DFT results

monoclinic ZrO<sub>2</sub> (P2<sub>1</sub>/c), point defect In<sub>Zr</sub>, charge 0, spin 1/2, about C1 symmetry, nucleus: Zr with 7 O at 2.09 to 2.20 Å, 2.09 Å from the atom with the most spin / r2SCAN on HSE06 geometries (remark: a lower, rearranged state exists) / ⁹¹Zr quadrupole coupling constant C<sub>Q</sub> -34.9 MHz / local spin population from Voronoi analysis -0.018 electrons
HfZrO4 (Pc), C on O's site next to La on Zr's site, polar orthorhombic phase, Hf and Zr in alternate (001) planes, charge 0, spin 1/2, on the O site with 1 Hf and 2 Zr at a mean 2.11 Å, about C1 symmetry, nucleus: Zr with 7 O at 2.00 to 2.45 Å and 1 C at 2.18 Å, 2.18 Å from the atom with the most spin / r2SCAN on HSE06 geometries / ⁹¹Zr quadrupole coupling constant C<sub>Q</sub> 73.3 MHz / local spin population from Voronoi analysis 0.011 electrons
ZrSiO4 (I41/amd), La on Zr's site next to Y on Zr's site, charge 0, spin 1, about C1 symmetry, nucleus: Zr with 8 O at 2.05 to 2.30 Å, 2.12 Å from the atom with the most spin / DD-PBE0 on HSE06 geometries (remark: the defect's images may have set the spin's place) / ⁹¹Zr quadrupole coupling constant C<sub>Q</sub> -22.9 MHz / local spin population from Voronoi analysis -0.013 electrons